hexagonal Ni3In by r2SCAN meta-GGA -> mean atomic volume 12.7 Å3/atom
Fe3Ti2Si (P-3m1) by rSCAN -> calculated VBM–CBM gap 0.75 eV